DFT results

Calculations on the neutral point defect V$_{\mathrm{Mg}}$ in MgPdGa in I4mm, no. 107 (27-atom cell) with r²SCAN yield an average outward relaxation of the first-neighbor shell around the defect of -0.183 Å and a largest displacement magnitude among host-lattice atoms of 2.313 Å.
Calculations on the neutral point defect V$_{\mathrm{P}}$ (site 1 of 7) in Ta$_3$W$_2$Mo$_2$P$_7$ in P3m1, no. 156 (42-atom cell) with r²SCAN yield an average outward relaxation of the first-neighbor shell around the defect of 0.029 Å and a largest displacement magnitude among host-lattice atoms of 0.135 Å.
Calculations on the neutral point defect V$_{\mathrm{O}}$ (site 1 of 4) in Sr$_2$Ta$_5$O$_9$ in P4/mmm, no. 123 (32-atom cell) with r²SCAN yield an average outward relaxation of the first-neighbor shell around the defect of -0.004 Å and a largest displacement magnitude among host-lattice atoms of 0.038 Å.
With rVV10, we obtain for the neutral point defect V$_{\mathrm{Sb}}$ in Bi$_2$Sb$_2$SeTe$_5$ in C2/m, no. 12 (40-atom cell) an average outward relaxation of the first-neighbor shell around the defect of -0.074 Å and a largest displacement magnitude among host-lattice atoms of 0.296 Å.
Calculations on the neutral point defect V$_{\mathrm{Te}}$ in CuHg$_2$GaTe$_4$ in I$\bar{4}$, no. 82 (32-atom cell) with r²SCAN yield an average outward relaxation of the first-neighbor shell around the defect of -0.097 Å and a largest displacement magnitude among host-lattice atoms of 1.709 Å.
With r²SCAN, we obtain for the neutral point defect Mo$_{\mathrm{Pd}}$ in MoPd$_4$ in I4/m, no. 87 (30-atom cell) an average outward relaxation of the first-neighbor shell around the defect of -0.020 Å and a largest displacement magnitude among host-lattice atoms of 0.085 Å.
Calculations on a neutral P vacancy (site 3 of 5) in Ba2P7Br in P21/m (40-atom cell) with r²SCAN yield an average outward relaxation of the first-neighbor shell around the defect of -0.207 Å and a largest displacement magnitude among host-lattice atoms of 0.676 Å.
With r²SCAN, we obtain for the neutral point defect V$_{\mathrm{Te}}$ (site 1 of 3) in Sn$_4$BiTe$_5$ in R$\bar{3}$m, no. 166 (30-atom cell) an average outward relaxation of the first-neighbor shell around the defect of -0.694 Å and a largest displacement magnitude among host-lattice atoms of 1.706 Å.
With PBEsol, we obtain for a neutral Y-on-Mn antisite in Y3Mn2Ge7 in P2/m (24-atom cell) an average outward relaxation of the first-neighbor shell around the defect of 0.246 Å and a largest displacement magnitude among host-lattice atoms of 2.024 Å.
With r²SCAN, we obtain for a neutral I vacancy in CdSbSe2I in C2/m (30-atom cell) an average outward relaxation of the first-neighbor shell around the defect of 0.306 Å and a largest displacement magnitude among host-lattice atoms of 0.308 Å.
With r2SCAN+D3(BJ), we obtain for a neutral Te-on-Au antisite in AuInTe₂ in Pbcn (32 atoms per supercell) an average outward relaxation of the first-neighbor shell around the defect of 0.252 Å and a largest displacement magnitude among host-lattice atoms of 0.447 Å.
With r²SCAN, we obtain for the neutral point defect V$_{\mathrm{Zn}}$ in CaZnSi in P6$_3$/mmc, no. 194 (24-atom cell) an average outward relaxation of the first-neighbor shell around the defect of 0.022 Å and a largest displacement magnitude among host-lattice atoms of 0.062 Å.
Calculations on the neutral point defect V$_{\mathrm{N}}$ (site 1 of 2) in Ti$_4$N$_3$ in I4/mmm, no. 139 (35-atom cell) with r²SCAN yield an average outward relaxation of the first-neighbor shell around the defect of 0.030 Å and a largest displacement magnitude among host-lattice atoms of 0.035 Å.
Calculations on the neutral point defect Ta$_{\mathrm{Ti}}$ in TiTaMo$_4$ in Cmmm, no. 65 (36-atom cell) with r²SCAN yield an average outward relaxation of the first-neighbor shell around the defect of 0.002 Å and a largest displacement magnitude among host-lattice atoms of 0.014 Å.
With r²SCAN, we obtain for the neutral point defect V$_{\mathrm{Si}}$ (6-fold site) in HfIr$_6$Si$_4$ in P$\bar{6}$m2, no. 187 (33-atom cell) an average outward relaxation of the first-neighbor shell around the defect of -0.022 Å and a largest displacement magnitude among host-lattice atoms of 0.497 Å.
Calculations on a neutral Ti-on-Nb antisite in TiNbZn4 in F-43m (24-atom cell) with r²SCAN yield an average outward relaxation of the first-neighbor shell around the defect of 0.007 Å and a largest displacement magnitude among host-lattice atoms of 0.033 Å.
With r²SCAN, we obtain for a neutral Ni vacancy (site 1 of 4) in FeNi9Zn2 in P4/mmm (48-atom cell) an average outward relaxation of the first-neighbor shell around the defect of -0.034 Å and a largest displacement magnitude among host-lattice atoms of 0.046 Å.
Calculations on a neutral Ni-on-Ti antisite in BaTiNiP2 in I-4m2 (25-atom cell) with r²SCAN yield an average outward relaxation of the first-neighbor shell around the defect of -0.102 Å and a largest displacement magnitude among host-lattice atoms of 0.120 Å.
With r²SCAN, we obtain for the neutral point defect Al$_{\mathrm{As}}$ in GaAlAsSb in P3m1, no. 156 (36-atom cell) an average outward relaxation of the first-neighbor shell around the defect of 0.020 Å and a largest displacement magnitude among host-lattice atoms of 0.111 Å.
Calculations on the neutral point defect V$_{\mathrm{Ni}}$ (12-fold site) in CeNi$_9$Si$_2$ in I4$_1$/amd, no. 141 (24-atom cell) with r²SCAN yield an average outward relaxation of the first-neighbor shell around the defect of -0.002 Å and a largest displacement magnitude among host-lattice atoms of 0.034 Å.
Calculations on a neutral Br vacancy in Rb2LiVBr6 in P-3m1 (30-atom cell) with r²SCAN yield an average outward relaxation of the first-neighbor shell around the defect of 0.244 Å and a largest displacement magnitude among host-lattice atoms of 0.295 Å.
With r²SCAN, we obtain for a neutral Pt vacancy (site 4 of 5) in NbMoPt14 in P4/mmm (32-atom cell) an average outward relaxation of the first-neighbor shell around the defect of -0.070 Å and a largest displacement magnitude among host-lattice atoms of 0.081 Å.
Calculations on the neutral point defect V$_{\mathrm{C}}$ in Ta$_2$RhC in R$\bar{3}$m, no. 166 (28-atom cell) with r²SCAN yield an average outward relaxation of the first-neighbor shell around the defect of 0.001 Å and a largest displacement magnitude among host-lattice atoms of 0.035 Å.
Calculations on a neutral copper-on-strontium antisite (Cu_Sr) in α-Sr₂CuB₂O₆ (44 atoms per supercell) with PBEsol yield an average outward relaxation of the first-neighbor shell around the defect of -0.028 Å and a largest displacement magnitude among host-lattice atoms of 0.464 Å.